Formula & Symmetry & Method & Result \\
\hline
Tl3SbO7 & Cmcm & r²SCAN & field gradient Vzz (Sb) 6.20 ×10²¹ V/m²; field gradient's asymmetry (Sb) 0.39; quadrupole coupling size (Sb) 81.3 MHz; highest NQR line (Sb) 23.7 MHz \\
CsAgNpS3 & Cmcm & r²SCAN+rVV10 & elastic constant (C11) 86.2 GPa; elastic constant (C12) 20.5 GPa; elastic constant (C13) 16.1 GPa; elastic constant (C22) 43.3 GPa; elastic constant (C23) 17.5 GPa; elastic constant (C33) 115 GPa \\
Rb2Ta(IO3)6 & R-3 & r²SCAN & resistivity times mean free path along worst axis 151 ×10⁻¹⁶ Ω m² \\
SrMn5As3 & Cmcm & r²SCAN & electrons per atom (filled shells, Mn 3d) 5.7; band centre from the Fermi level (filled shells, Mn 3d) -3.21 eV; electrons per atom (filled shells, As 4s) 1.7; band centre from the Fermi level (filled shells, As 4s) -12.30 eV; electrons per atom (filled shells, As 4p) 4.3; band centre from the Fermi level (filled shells, As 4p) -4.33 eV \\